First-principles data

compound, system, functional, energy of substitution [eV]
A15 Nb3Ge, "aluminum on the niobium site (Al_Nb), sublattice concentration 1/24", r2SCAN meta-GGA, -0.17